At the PET-OMAD-S (machine-learned potential) level, InGa3Al4P6As2 in No. 8 shows a longitudinal wave speed c_L in a polycrystal of 5.843 km s⁻¹, an isotropic aggregate V_S of 3.222 km s⁻¹ and a Debye temperature from elastic wave velocities of 384.3 K. At the PET-MAD-S 1.6 (machine-learned potential) level, coloradoite (HgTe) shows a longitudinal wave speed c_L in a polycrystal of 2.512 km s⁻¹, an isotropic aggregate V_S of 1.029 km s⁻¹ and a Debye temperature from elastic wave velocities of 105.4 K. Experimentally, it has a longitudinal speed of sound of 2.76 km/s (298 K) and a Debye temperature of 142 K (sphalerite, 0 K).